When MoSnS<sub>3</sub>Se (P3m1) is calculated with PBE+D3(BJ), the density of electronic states g(E) within roughly 0.4 eV on either side of the Fermi level is 0.172 states/eV per atom.
When ScCu<sub>2</sub>InO<sub>4</sub> (P2/m) (-0.5% biaxial strain in the (001) plane) is calculated with PBE, the electron effective mass is 0.64 m_e.
We ran MS2 on Mg<sub>2</sub>ZnS<sub>3</sub> (Immm) and found that its computed E<sub>gap</sub> is 1.78 eV.
We ran LDA on MnTiO2Br2 (Pmm2) and found that its net magnetic moment μ is 0.83 Bohr magnetons per atom.